With GGA-PBEsol, we obtain for the C15 W2Hf(331) surface a surface energy γ of 3.5 J m⁻².
Calculations on the hexagonal Ga5O6N(10-10) surface [P6_3mc] with r2SCAN+rVV10 yield a surface energy γ of 1.2 J m⁻².
With r²SCAN, we obtain for the trigonal W6IrAl5Bi6O36(10-12) surface [P321] (remark: perhaps lowered by a distortion) a surface energy γ of 0.7 J m⁻².
Calculations on the orthorhombic ordered Hg0.5Cd0.5Te0.75Se0.25(010) surface [Pmm2] with r2SCAN+rVV10 (remark: perhaps lowered by a distortion) yield a surface energy γ of 0.4 J m⁻².
Calculations on the tetragonal BeCd2MgS4(001) surface [I-4] with r²SCAN yield a surface energy γ of 0.8 J m⁻².
With r2SCAN+rVV10, we obtain for the chalcopyrite cadmium silicon arsenide(110) surface a surface energy γ of 0.8 J m⁻².
Calculations on the rhombohedral Os4TaHfSc2(11-26) surface [R-3m] with r²SCAN yield a surface energy γ of 3.0 J m⁻².
With r²SCAN, we obtain for the triclinic Zr3Hf4PdO16(111) surface [P1] (remark: may be polar) a surface energy γ of 1.3 J m⁻².